Calculated properties

When AlAsIn3N2P in P1, triclinic is calculated with optB88-vdW (remark: doubtful: it includes the strain energy of another functional's geometry), the ΔH_mix relative to In3AlN2As2 (Pm) and In3AlN2P2 (Pm) is 3.842 meV atom⁻¹.